First-principles data

the gas-phase ion-pair formation e⁻ + ZrEtCl3 → ZrCl3⁻ + C2H5⁺ + e⁻
functional: r2SCAN-D4//ωB97X-D3(BJ)
remark: not checked against measurements; a ground state's spin is unsure
thermochemical threshold Eth(0 K): 9.65 eV

monoclinic ZrO2, Au-on-Zr substitution
functional: r2SCAN with HSE06 band edges
remark: spin-orbit coupling matters here, and is left out; less sure for a partly filled d or f shell; the host's gap may be too narrow
transition level ε(+1/-1) measured from the VBM: 1.50 eV
transition level ε(+1/-1) measured down from the CBM: 3.71 eV

a-HfO2 with a surface OH coverage of 6.7 per nm², reaction Hf(NEtMe)4 → HfC12H32N4(H)* (in which the surface's O-H bond parts, with what it took from the surface in brackets; Hf(NEtMe)4 = tetrakis(ethylmethylamido)hafnium) at a full inhibitor layer of aniline (bound by aniline + OH* → C6H6N* + H2O; 4.2 per nm²), 1.19 nm² slab cell, gas phase at 10 Pa
functional: transition-state theory on ωB97M-V//r2SCAN+rVV10
remark: not checked against measurements; a surface atom is drawn up, over an unknown barrier; an unconfirmed saddle; crowded by its periodic images; one patch of a glass that a learned potential made; with estimated vibrations
log10 of the rate constant from the adsorbed state in s⁻¹ at 250 °C: -10.9

C grain boundary diffusion along the Σ9 (221)[1-10] symmetric tilt boundary in fcc Rh
functional: r2SCAN
remark: this method missed its lab check
E_seg relative to the most stable bulk Rh site (negative = bound): -0.65 eV

a-Ga2O3, O atom (bonded to 3 Ga at 1.85 to 1.93 Å), melt-quench model no. 4, without defects
functional: r2SCAN
remark: such values missed their lab check; a learned potential made the glass
¹⁷O quadrupolar coupling constant C_Q: 4.40 MHz
electric-field-gradient (EFG) asymmetry η: 0.14

single Pt adatom on Ru(0001), with a quarter layer of O in hcp hollows (2×2), no chemical reaction with the support
functional: r2SCAN+rVV10
remark: this method missed its lab check; the slab's magnetism may be an artefact
adsorption energy relative to the isolated gas-phase atom (positive = exothermic): 4.89 eV

CH* → C* + H* on Cu(111)
functional: rev-vdW-DF2
remark: this method missed its lab check
activation energy from the adsorbed reactant: 1.87 eV

MoSi2 (I4/mmm), randomly placed interstitial H atoms, 12.2 per 100 lattice sites
functional: PBEsol
d_min(H–H): 2.04 Å
d_min(H–Mo): 1.82 Å
d_min(H–Si): 1.71 Å
d_min(Mo–Mo): 3.17 Å
d_min(Mo–Si): 2.46 Å
d_min(Si–Si): 2.43 Å

amorphous InGaZnO4 surface at a coverage of 6.9 OH per nm², F atom (bonded to Si, and to In of the surface) of intact adsorbed SiF4, at a coverage of 0.86/nm²
functional: PBEsol ΔSCF on r2SCAN+rVV10 geometries
remark: not checked against measurements; one small patch, and a learned potential made the glass; the surface is metastable, as it has a lower form; a bond of the surface opens
F 1s BE shift (reference: F attached to Si in SiF4 vapor): -4.27 eV

splitting of surface-bound SiCl2 into adsorbed SiCl and one chlorine adatom on the silicon-terminated (111) face of C54-structure TiSi2 precovered with 17.6 extra silicon atoms per square nanometer, slab area 1.36 × 10⁻¹⁴ cm² per cell
functional: RPBE//rev-vdW-DF2
remark: the surface itself rearranges; the layer rearranges into a lower form than its reference; an adsorbed state may be short-lived; the layer has a lower arrangement that the search missed; the search may have missed a lower arrangement of the layer
Ea,rev (from separately adsorbed products): 0.79 eV

a-InGaZnO (In:Ga:Zn = 3:2:1) with one O atom replaced by N, 4-fold O site, pre-defect distances 1.85/1.97 Å to Ga and 2.25/2.63 Å to In
functional: r2SCAN
remark: a learned potential made the glass; not checked against measurements, and a related check on crystals missed; the RPA puts such levels lower in energy; one site in one model; includes a lasting rearrangement of the glass
transition level ε(+1/-1) measured down from the CBM: 1.14 eV

CH3CH(CH3)OH* → CH3CH(CH2)OH* + H* on Ir(111) already carrying 11.6 × 10¹⁴ F adatoms/cm², slab area 1.03 × 10⁻¹⁴ cm² per cell
functional: optB88-vdW//rev-vdW-DF2
remark: the same calculation in rev-vdW-DF2 missed its lab check on clean surfaces' barriers; any barrier to entering the layer is left out
transition-state energy referenced to the vapour-phase reactant: -1.82 eV

the gas-phase reaction SnH3(vinyl) → SnH2 + C2H4
functional: ωB97M-V//PBE0-D3(BJ)
remark: not checked against measurements
single-step barrier height in enthalpy at 298 K: 233.7 kJ mol⁻¹
ΔG^‡ for one step at 298 K, 1 bar: 234 kJ mol⁻¹
ΔG^‡ for one step at 500 K, 1 bar: 234 kJ mol⁻¹
ΔG^‡ for one step at 700 K, 1 bar: 234 kJ mol⁻¹

O interstitial in amorphous In-Ga-Zn-O (In:Ga:Zn = 1:1:2), at a site where it rests at charge 0 as a peroxide ion, with O bonded to Zn at 1.98 Å, In at 2.30 Å, In at 2.33 Å, and O bonded to Zn at 2.05 Å, Zn at 2.30 Å
functional: HISS
remark: a learned potential made the glass; not checked against measurements, and a related check on crystals missed; one site in one model
transition level ε(0/-2) measured down from the CBM: 1.76 eV
transition level ε(0/-2) measured from the VBM: 1.58 eV

NiCl2(10-14) surface, reaction Ni(CNCH3)* + CNCH3(g) → Ni(CNCH3)2* at a top Ni atom (originally bonded to 5 Cl), periodic surface cell, 1.44 nm² in area
functional: ωB97M-V//r2SCAN+rVV10
remark: not checked against measurements
reaction energy of the ligand's uptake: -0.61 eV

Mo (Im-3m), Cl on a lattice site
functional: r2SCAN
relaxation volume V_rel calculated with a supercell of 216 lattice sites: 0.8 Å3
shortest defect–Mo distance: 2.49 Å
distance of the Cl defect atom from the centre of its site: 0.47 Å
Bader net charge of the chlorine atom forming the defect: -0.80 e

a-InGaZnO (In:Ga:Zn = 3:1:1), In atom (bonded to 6 O; to 5 O without the defect; 2.70 Å from the defect) at interstitial H (charge -1; as a hydroxyl; nearest metals In at 2.7 Å, In at 2.8 Å, In at 2.9 Å, In at 3.0 Å and Zn at 3.1 Å)
functional: LAK on r2SCAN geometries
remark: such values missed their lab check, which had only other elements; a learned potential made the glass; metals trap two of the electrons, and in HSE06 such forms are almost never as stable as charge +1; includes a lasting rearrangement of the glass
QCC C_Q for In-115: 199 MHz

sodium- and gallium-codoped wurtzite ZnO, with 16.7% and 16.7% of cation sites occupied, respectively, zero external stress, random alloy modelled by one Zn32Na8Ga8O48 SQS
functional: HSE06
remark: this method missed its lab check
calculated band gap (counting any defect levels): 1.86 eV

TiI4 adsorbed on Si(100)-(2×1), with one Cl on each dimer atom, coverage 0.85 per nm², reacted: split into TiClI3 (with Cl from the surface, unbound) and I (on Si), 1 I-Ti bond opened
functional: RPBE-D3//r2SCAN+rVV10
remark: not checked against measurements; other products may be lower
ΔE_ads, reactive, from the gas phase (exothermic < 0): -0.53 eV

a-Ta2O5 with a surface OH coverage of 4.7 per nm², bis(acetylacetonato)dioxomolybdenum adsorbed, 1.27 nm² of surface per supercell
functional: r2SCAN+rVV10
remark: one patch of a glass that a learned potential made; the slab has a lower form
shortest O–Ta distance between the molecule and the surface (O in the molecule, Ta in the surface): 2.17 Å
shortest O–H distance between the molecule and the surface (O in the molecule, H in the surface): 2.09 Å
max. Δd/d0 of the molecule's Mo-O bonds on adsorption: 3 %
net molecular charge in the adsorbed state (Bader partitioning): 0.09 e

bare Al(111) following chlorine adsorption, 1.2 × 10¹⁴ cm⁻² Cl added, reaction Cl(g) → Cl(surface), periodic surface cell, 0.83 nm² in area
functional: r2SCAN+rVV10
remark: this method missed its lab check
mean differential reaction energy over the range from zero to this coverage: -3.54 eV

monoclinic P21/c Hf0.5Zr0.5O2 with 12.5% cation-site Ga doping and 3.12% of O sites vacant for charge compensation, on a (111) polar-phase template at 0% epitaxial strain, in its own energetically favored orientation, one Hf14Zr14Ga4O62 quasirandom configuration
functional: HSE06 on r2SCAN+rVV10 geometries
remark: not checked against measurements; the monoclinic phase is strongly distorted
calculated band gap (counting any defect levels): 5.30 eV

amorphous AlOF, ligand transfer F* + Sn(acac)2 → acac* + SnF(acac), which hands acac to a top Al atom (originally bonded to 4 F and 2 O), 1.39 nm² cell
functional: rev-vdW-DF2//r2SCAN+rVV10
remark: not checked against measurements; one site of one small amorphous model; the starting site has a lower form
adsorption energy before reaction (negative if bound): -1.62 eV
reaction energy from the separated reactants to the adsorbed products, before desorption: 0.50 eV
reaction energy with the surface in its lowest-energy configuration found, separated reactants to separated products: -0.81 eV

gaseous ZrF4(PMe3)⁺, doublet, cation of: tetrafluoro(trimethylphosphine)zirconium
functional: ωB97X-D3(BJ)
highest Hirshfeld atomic spin density on any F atom: 0.02
sum of Hirshfeld atomic spin populations over the PMe3 ligand: 0.88

amorphous In-Ga-Zn oxide (In:Ga:Zn = 3:1:2), O atom (bonded to 2 In, 1 Ga and 1 Zn; 3.97 Å from the defect) at an O vacancy (charge +2; the missing O was bonded to 4 In; nearest metals In at 2.0 Å, In at 2.3 Å, In at 2.4 Å, In at 2.4 Å and Ga at 3.3 Å)
functional: HSE06 on r2SCAN geometries
remark: such values missed their lab check; a learned potential made the glass; includes a lasting rearrangement of the glass
¹⁷O quadrupolar coupling constant C_Q: 3.62 MHz

gaseous BCl2(PH3), name: dichloro(phosphine)boron
functional: ωB97X-D3(BJ)
zero point energy (ZPE): 0.918 eV
lowest harmonic frequency: 155 cm-1
highest harmonic frequency: 2534 cm-1

α-quartz SiO2 (P3221), Sn on Si's site next to a vacancy of O, net spin 0 μB at charge 0 and 1 μB at charge -1
functional: r2SCAN
remark: from an extrapolated curve; such barriers missed their lab check, and real ones can be far lower
classical electron capture barrier at charge 0 from the configuration coordinate diagram: 0.05 eV
nonradiative electron capture barrier in the Marcus approximation, charge state 0 before capture: 0.03 eV
Marcus barrier for valence-band hole capture by the -1 charge state: 2.22 eV

an isolated pair of neutral K and Ba atoms, lowest electronic state found, spin-unrestricted
functional: scalar-relativistic r2SCAN
expectation value of the total spin-squared operator S² at r = 2 Å: 0.92
expectation value of the total spin-squared operator S² at r = 2.2 Å: 0.97
expectation value of the total spin-squared operator S² at r = 2.4 Å: 0.99
expectation value of the total spin-squared operator S² at r = 2.6 Å: 1.01
expectation value of the total spin-squared operator S² at r = 2.8 Å: 1.02
expectation value of the total spin-squared operator S² at r = 3 Å: 1.02

one Au atom on free-standing pristine monolayer GaS
functional: rev-vdW-DF2 on r2SCAN+rVV10 geometries
remark: not checked against measurements; a trap on the path costs more to leave
through-plane migration barrier across the sheet from the landing site: 1.13 eV

NH2⁻ formation from gaseous Hf(NH2)2 by electron-induced ion-pair dissociation, leaving Hf(NH2)⁺
functional: CCSD(T)//ωB97X-D3(BJ)
remark: not checked against measurements; the spin-orbit correction may lower a closed shell slightly too much
thermochemical threshold Eth(0 K): 10.07 eV

polar orthorhombic (Pca21) Hf0.5Zr0.5O2 with Sc on 6.25% of the cation sites and compensating vacancies on 1.56% of the O sites, (111) film at +2% biaxial strain, one quasi-random Hf15Zr15Sc2O63 cell
functional: r2SCAN+rVV10
effective coordination number of Sc: 6.0
mean interatomic distance from Sc to its bonded neighbors: 2.142 Å
effective coordination number of Hf: 6.6
mean interatomic distance from Hf to its bonded neighbors: 2.139 Å
effective coordination number of Zr: 6.5
mean interatomic distance from Zr to its bonded neighbors: 2.149 Å

bare, distorted (100) surface of cubic TaN, C atom (bonded to 2 C and O, and to Ta of the surface) of intact adsorbed hexafluoroacetylacetone (enol), at a coverage of 0.65/nm²
functional: r2SCAN ΔSCF on r2SCAN+rVV10 geometries
remark: its lab check passed, but had no case like this; the thin slab distorts; the surface is metastable, as it has a lower form; the slab is probably too thin, so it may be 0.4 eV off
BE(C 1s) relative to the Fermi edge with single-line experimental calibration: 286.40 eV